Calculated properties

With GGA-PBEsol, we obtain for monoclinic ordered Hf<sub>0.5</sub>Ti<sub>0.5</sub>Ge<sub>0.5</sub>Si<sub>1.5</sub> (#5) a unit-cell edge length a of 4.942 Å, a cell length b of 8.461 Å, a lattice constant c of 5.018 Å, a mass density of 6.970 g/cc, an average nearest-neighbor distance of 2.593 Å and a conventional-cell β of 119.5 deg.
With GGA-PBE, we obtain for a neutral zirconium vacancy (site 2 of 2) in orthorhombic ordered Hf<sub>0.25</sub>Zr<sub>0.75</sub>O<sub>2</sub> (#25) (24-atom cell) a total spin magnetic moment of the cell of 4 μ_B and a maximum atom-resolved spin moment of 0.581 μ_B.
Calculations on a (100) slab of tetragonal thorium cobalt silicide (ThCo<sub>2</sub>Si<sub>2</sub>) (#139) (8.0 Å film) with rVV10 yield a net magnetization of 0.00 μB/atom.
Calculations on the (100) surface of BaHfTe3 (Pnma) (8.0 Å film) with PBE0@PBE yield a computed minimum direct energy gap of 2.359 eV.
Calculations on rhombohedral ordered Zr<sub>0.5</sub>Ti<sub>0.5</sub>N(11-20) surface (#166) (7.8 Å film) with PET-OMat-S (machine-learned potential) yield an E<sub>surf</sub> of 2.36 J m-2.
With PBE+D3, we obtain for a neutral Ge vacancy (next to 3 C) in Ge3C (P63mc) (32-atom cell, Ge-rich) (remark: doubtful: it includes the strain energy of another functional's geometry) an E<sub>form</sub> of -0.67 eV.
Calculations on the (100) surface of FeCoNi (I4mm) (4.9 Å film) with r²SCAN yield a net magnetization of 1.84 μB/atom.
With HSE06@PBE, we obtain for trigonal Ga<sub>2</sub>AlP<sub>2</sub>As (#156) a computed minimum direct energy gap of 2.168 eV.